According to r2SCAN+rVV10, hexagonal ScHS (P-6m2) has a total magnetic moment per atom of 0.00 μB per atom.